First-principles data

crystal  system  method  remark  result
InF3(01-12) slab  ligand transfer F* + SiBr4 → Br* + SiFBr3, which hands Br to a top In atom (originally bonded to 6 F), 1.17 nm² surface cell  transition-state theory on r²SCAN+rVV10  this method missed its lab check on barriers  log10(rate/s⁻¹) per free site, from the gas at 1 Torr and 150 °C 2.5; log10(rate/s⁻¹) per free site, from the gas at 1 Torr and 250 °C 2.1; log10(rate/s⁻¹) per free site, from the gas at 1 Torr and 350 °C 1.9; log10 of the first-order rate constant in s⁻¹ for reaction of the adsorbed reactant at 150 °C 9.1; log10 of the first-order rate constant in s⁻¹ for reaction of the adsorbed reactant at 250 °C 9.7; log10 of the first-order rate constant in s⁻¹ for reaction of the adsorbed reactant at 350 °C 10.2
(0001) face of alpha-quartz SiO2 bearing 9.7 geminal silanols per square nanometer  etch step (*O)2SiF2 + ClF3(g) → (*O)SiF3 + *OClF2 (ClF3 breaking the Si-O back bond), 1.44 nm² surface cell  transition-state theory on HSE06-D3(BJ)//r²SCAN+rVV10 with a CCSD(T) cluster correction  r2SCAN+rVV10 missed its lab check on barriers; a lower path may exist  log10(r/s⁻¹) for barrier crossing per vacant site from the gas at 1 Torr and 25 °C -19.0; log10(r/s⁻¹) for barrier crossing per vacant site from the gas at 1 Torr and 250 °C -10.8; log10(r/s⁻¹) for barrier crossing per vacant site from the gas at 1 Torr and 600 °C -6.2; base-10 logarithm of the first-order rate constant in s⁻¹ for reaction of the adsorbed reactant at 25 °C -15.2; base-10 logarithm of the first-order rate constant in s⁻¹ for reaction of the adsorbed reactant at 250 °C -3.9; base-10 logarithm of the first-order rate constant in s⁻¹ for reaction of the adsorbed reactant at 600 °C 2.2
Ge(001)-(2×1):Cl surface, apart from the reacting sites  reaction Ge2H6(g) → Ge2H5* + H* (dissociative adsorption) at the two atoms of one dimer (bare Ge and bare Ge), 2.56 nm² surface cell  transition-state theory on HSE06-D3(BJ)//r²SCAN+rVV10 with a ωB97M-V cluster correction  r2SCAN+rVV10 missed its lab check on barriers  log10(rate/s⁻¹) per free site from the gas at 1 Torr, 300 °C 2.9; log10(rate/s⁻¹) per free site from the gas at 1 Torr, 400 °C 2.7; log10(rate/s⁻¹) per free site from the gas at 1 Torr, 500 °C 2.6; log₁₀ of the first-order rate constant for reaction from the adsorbed state, in s⁻¹, at 300 °C 6.4; log₁₀ of the first-order rate constant for reaction from the adsorbed state, in s⁻¹, at 400 °C 7.3; log₁₀ of the first-order rate constant for reaction from the adsorbed state, in s⁻¹, at 500 °C 8.0
bare (001) surface of monoclinic ZrO2  etch step CF3I(g) → CF3 (on 1 O and 1 Zr) + I (on 2 Zr), with the surface's O-Zr formed (CF3I breaking its C-I bond), 1.07 nm² surface cell  transition-state theory on HSE06-D3(BJ)//r²SCAN+rVV10  not checked against measurements; the surface is metastable, as it has a lower form  log10(rate/s⁻¹) per free site, from the gas at 1 Torr and 250 °C -10.1; log10(rate/s⁻¹) per free site, from the gas at 1 Torr and 600 °C -5.5; log10 of the first-order rate constant in s⁻¹ for reaction of the adsorbed reactant at 25 °C -19.0; log10 of the first-order rate constant in s⁻¹ for reaction of the adsorbed reactant at 250 °C -5.5; log10 of the first-order rate constant in s⁻¹ for reaction of the adsorbed reactant at 600 °C 1.7
clean GaP(110) surface  reaction Bi(CH3)3(g) → Bi(CH3)2* + CH3* (dissociative adsorption; Bi(CH3)2 goes to the P atom and CH3 to the Ga atom) at two bonded surface atoms (bare Ga and bare P), 1.25 nm² supercell  transition-state theory on rev-vdW-DF2//r²SCAN+rVV10  r2SCAN+rVV10 missed its lab check on barriers  log10(r/s⁻¹) per free site from the gas at 1 Torr and 400 °C -1.4; log10(r/s⁻¹) per free site from the gas at 1 Torr and 550 °C -0.9; log10(r/s⁻¹) per free site from the gas at 1 Torr and 700 °C -0.6; log10 of the first-order rate constant in s⁻¹ for barrier crossing from the adsorbed state at 400 °C 4.3; log10 of the first-order rate constant in s⁻¹ for barrier crossing from the adsorbed state at 550 °C 5.8; log10 of the first-order rate constant in s⁻¹ for barrier crossing from the adsorbed state at 700 °C 6.7
otherwise H-covered Si(001)-2×1 with rebonded SB steps  reaction GeCl4(g) → GeCl3* + Cl* (dissociative adsorption) at the two atoms of the upper terrace's last dimer (bare Si and bare Si), 4.73 nm² cell  transition-state theory on HSE06-D3(BJ)//r²SCAN+rVV10  r2SCAN+rVV10 missed its lab check on barriers  log10(rate/s⁻¹) per free site from the gas at 1 Torr, 400 °C 3.6; log10(rate/s⁻¹) per free site from the gas at 1 Torr, 600 °C 3.2; log10(rate/s⁻¹) per free site from the gas at 1 Torr, 800 °C 3.0; log10(rate/s⁻¹) per free site from the gas at 1 Torr, 1000 °C 2.9; log₁₀ of the first-order rate constant for reaction from the adsorbed state, in s⁻¹, at 400 °C 10.9; log₁₀ of the first-order rate constant for reaction from the adsorbed state, in s⁻¹, at 600 °C 11.2
amorphous InGaZnO4 with an areal OH density of 6.9 groups/nm²  reaction O-SiCl3* + H2O → O-SiCl2(OH)* + HCl (co-reactant's ligand exchange; following O-H* + SiCl4 → O-SiCl3* + HCl; the grafted Si is bonded to one O of the surface), 1.16 nm² surface cell  transition-state theory on RPBE//r²SCAN+rVV10  r2SCAN+rVV10 missed its lab check on barriers; a lower path may exist; one patch of a glass that a learned potential made  log10(rate/s⁻¹) per free site from the gas at 1 Torr, 100 °C -12.3; log10(rate/s⁻¹) per free site from the gas at 1 Torr, 200 °C -9.5; log10(rate/s⁻¹) per free site from the gas at 1 Torr, 300 °C -7.7; log10(rate/s⁻¹) per free site from the gas at 1 Torr, 400 °C -6.4; log₁₀ of the first-order rate constant for reaction from the adsorbed state, in s⁻¹, at 100 °C -4.5; log₁₀ of the first-order rate constant for reaction from the adsorbed state, in s⁻¹, at 200 °C -1.0
clean GaAs(111)B-2×2  reaction H2O(g) → OH* + H* (dissociative adsorption) at two atoms of one trimer (bare As and bare As), 1.66 nm² cell  transition-state theory on ωB97M-V//r²SCAN+rVV10  r2SCAN+rVV10 missed its lab check on barriers  log10(rate/s⁻¹) per free site from the gas at 1 Torr, 400 °C -16.1; log10(rate/s⁻¹) per free site from the gas at 1 Torr, 550 °C -12.5; log10(rate/s⁻¹) per free site from the gas at 1 Torr, 700 °C -10.1; log₁₀ of the first-order rate constant for reaction from the adsorbed state, in s⁻¹, at 400 °C -8.9
β-Si3N4(0001) surface terminated with 6.0 F and 6.0 NH per nm²  ligand transfer F* + GeCl4 → Cl* + GeFCl3, which hands Cl to a top Si atom (originally bonded to 3 N and 1 F), 1.50 nm² surface cell  transition-state theory on RPBE//r²SCAN+rVV10  r2SCAN+rVV10 missed its lab check on barriers  log10(rate/s⁻¹) per free site, from the gas at 1 Torr and 150 °C -37.3; log10(rate/s⁻¹) per free site, from the gas at 1 Torr and 250 °C -30.0; log10(rate/s⁻¹) per free site, from the gas at 1 Torr and 350 °C -25.0
clean titanium-terminated TiN(111) surface  etch step CH3F(g) → CH3 (on 3 Ti) + F (on 3 Ti) (CH3F breaking its C-F bond), 0.93 nm² surface cell  transition-state theory on r²SCAN+rVV10  not checked against measurements; r2SCAN+rVV10's magnetism here may be an artefact  log10(rate/s⁻¹) per free site, from the gas at 1 Torr and 600 °C 4.7
amorphous Si2N2O with 1.7 NH2, 3.4 OH and 3.4 NH per nm²  etch step (*O)Si(OH)3 + H2O(g) → *OH + Si(OH)4(g) (H2O breaking the last Si-O back bond; once the site has reacted with 2 H2O), at the Si that starts bonded to O at 1.62, O at 1.62, O at 1.63 and O at 1.63 Å, whose 1.62 Å bond breaks, 1.18 nm² cell  transition-state theory on RPBE//r²SCAN+rVV10  r2SCAN+rVV10 missed its lab check on barriers; its edge-sharing tetrahedra may be unusually reactive; one patch of a glass that a learned potential made; one site of one small amorphous model; the surface is metastable, as it has a lower form  log10(r/s⁻¹) for barrier crossing per vacant site from the gas at 1 Torr and 25 °C -24.4; log10(r/s⁻¹) for barrier crossing per vacant site from the gas at 1 Torr and 250 °C -13.4; log10(r/s⁻¹) for barrier crossing per vacant site from the gas at 1 Torr and 600 °C -7.4
Ge(001)-(2×1):H surface, apart from the reacting sites  reaction SiH2Cl2(g) → SiH2Cl* + Cl* (dissociative adsorption; SiH2Cl goes to the Ge atom and Cl to the Ga atom) at the two atoms of one dimer (bare Ge and bare Ga), 2.56 nm² surface cell  transition-state theory on RPBE//r²SCAN+rVV10  r2SCAN+rVV10 missed its lab check on barriers  log10(rate/s⁻¹) per free site from the gas at 1 Torr, 300 °C -5.3; log10(rate/s⁻¹) per free site from the gas at 1 Torr, 400 °C -4.3; log10(rate/s⁻¹) per free site from the gas at 1 Torr, 500 °C -3.5
clean AlSb(110) surface  reaction H2O(g) → OH* + H* (dissociative adsorption; OH goes to the Al atom and H to the Sb atom) at two bonded surface atoms (bare Al and bare Sb), 1.61 nm² surface cell  transition-state theory on ωB97M-V//r²SCAN+rVV10  r2SCAN+rVV10 missed its lab check on barriers  log10(rate/s⁻¹) per free site from the gas at 1 Torr, 400 °C 2.4; log10(rate/s⁻¹) per free site from the gas at 1 Torr, 550 °C 2.5; log10(rate/s⁻¹) per free site from the gas at 1 Torr, 700 °C 2.6; log₁₀ of the first-order rate constant for reaction from the adsorbed state, in s⁻¹, at 400 °C 4.4; log₁₀ of the first-order rate constant for reaction from the adsorbed state, in s⁻¹, at 550 °C 6.0; log₁₀ of the first-order rate constant for reaction from the adsorbed state, in s⁻¹, at 700 °C 7.1
otherwise H-covered InN(0001)  reaction NH3(g) + C2H5* → NH2* + C2H6(g) (exchange with a surface group; the molecule's H atom bonds to the surface group's C atom, and the rest of the molecule stays on the surface) at a surface In atom, H on three top atoms in four, a neighbouring In bears H, 1.30 nm² cell  transition-state theory on ωB97M-V//r²SCAN+rVV10  not checked against measurements  log10(rate/s⁻¹) per free site from the gas at 1 Torr, 550 °C 2.3; log10(rate/s⁻¹) per free site from the gas at 1 Torr, 700 °C 2.3; log₁₀ of the first-order rate constant for reaction from the adsorbed state, in s⁻¹, at 400 °C 0.6; log₁₀ of the first-order rate constant for reaction from the adsorbed state, in s⁻¹, at 550 °C 2.7; log₁₀ of the first-order rate constant for reaction from the adsorbed state, in s⁻¹, at 700 °C 4.2
diamond(100)-(2×1), with one H on each dimer atom  etch step H2O2(g) → H2O (near the surface, with no covalent bond to it) + O (on a further C and a further H), with the surface's C-H parted (the first reaction of H2O2 near the C-C dimer bond of (*C)2(*CH)CH), 1.01 nm² cell  transition-state theory on ωB97M-V//r²SCAN+rVV10  r2SCAN+rVV10 missed its lab check on barriers; another bond may react more easily  log10(rate/s⁻¹) per free site, from the gas at 1 Torr and 25 °C -27.1; log10(rate/s⁻¹) per free site, from the gas at 1 Torr and 250 °C -14.0; log10(rate/s⁻¹) per free site, from the gas at 1 Torr and 600 °C -6.7; log10 of the first-order rate constant in s⁻¹ for reaction of the adsorbed reactant at 25 °C -20.3; log10 of the first-order rate constant in s⁻¹ for reaction of the adsorbed reactant at 250 °C -6.2
HfF4(100)  ligand transfer F* + CCl4 → Cl* + CFCl3, which hands Cl to a top Hf atom (originally bonded to 6 F), 1.52 nm² cell  transition-state theory on rev-vdW-DF2//r²SCAN+rVV10  r2SCAN+rVV10 missed its lab check on barriers  log10(rate/s⁻¹) per free site, from the gas at 1 Torr and 150 °C -1.2; log10(rate/s⁻¹) per free site, from the gas at 1 Torr and 250 °C -0.7; log10(rate/s⁻¹) per free site, from the gas at 1 Torr and 350 °C -0.3; log10 of the first-order rate constant in s⁻¹ for reaction of the adsorbed reactant at 150 °C 7.3; log10 of the first-order rate constant in s⁻¹ for reaction of the adsorbed reactant at 250 °C 8.3; log10 of the first-order rate constant in s⁻¹ for reaction of the adsorbed reactant at 350 °C 9.0
4H-SiC(0001), with one H on each top Si atom  etch step (*C)3Si• + CF4(g) → (*C)3SiF + CF3(g) (the dangling bond taking F from CF4), 0.98 nm² cell  transition-state theory on HSE06-D3(BJ)//r²SCAN+rVV10 with a ωB97M-V cluster correction  r2SCAN+rVV10 missed its lab check on barriers; on the hexagonally stacked one of this polytype's two terraces; semilocal DFT tends to lower or remove radicals' barriers  log10(r/s⁻¹) for barrier crossing per vacant site from the gas at 1 Torr and 25 °C -17.5; log10(r/s⁻¹) for barrier crossing per vacant site from the gas at 1 Torr and 250 °C -8.5; log10(r/s⁻¹) for barrier crossing per vacant site from the gas at 1 Torr and 600 °C -3.5; base-10 logarithm of the first-order rate constant in s⁻¹ for reaction of the adsorbed reactant at 25 °C -9.1
GaN (10-10) surface, otherwise clean  reaction N2H4(g) + CH3* → N2H3* + CH4(g) (exchange with a surface group; the molecule's H atom bonds to the surface group's C atom, and the rest of the molecule stays on the surface) at a surface Ga atom, with an H-terminated N neighbour, 1.32 nm² supercell  transition-state theory on HSE06-D3(BJ)//r²SCAN+rVV10  not checked against measurements  log10(rate/s⁻¹) per free site from the gas at 1 Torr, 700 °C 1.8; log10(rate/s⁻¹) per free site from the gas at 1 Torr, 900 °C 1.8; log10(rate/s⁻¹) per free site from the gas at 1 Torr, 1100 °C 1.9; log₁₀ of the first-order rate constant for reaction from the adsorbed state, in s⁻¹, at 700 °C 3.4; log₁₀ of the first-order rate constant for reaction from the adsorbed state, in s⁻¹, at 900 °C 5.1; log₁₀ of the first-order rate constant for reaction from the adsorbed state, in s⁻¹, at 1100 °C 6.4
F-terminated m-HfO2(-111) (18.3 F nm⁻²)  ligand transfer F* + Al(CH3)3 → CH3* + AlF(CH3)2, which hands CH3 to a top Hf atom (originally bonded to 5 F and 3 O; already with 1 CH3 in place of as many F), 1.31 nm² surface cell  transition-state theory on ωB97M-V//r²SCAN+rVV10  r2SCAN+rVV10 missed its lab check on barriers; a higher saddle may lie on the way; a surface atom is also pulled from its site; the products lie above the transition state; the starting surface has a lower form; the surface is metastable, as it has a lower form  log10(rate/s⁻¹) per free site, from the gas at 1 Torr and 150 °C -3.2; log10(rate/s⁻¹) per free site, from the gas at 1 Torr and 250 °C -2.8; log10(rate/s⁻¹) per free site, from the gas at 1 Torr and 350 °C -2.5; log10 of the first-order rate constant in s⁻¹ for reaction of the adsorbed reactant at 150 °C 0.3; log10 of the first-order rate constant in s⁻¹ for reaction of the adsorbed reactant at 250 °C 2.4; log10 of the first-order rate constant in s⁻¹ for reaction of the adsorbed reactant at 350 °C 3.8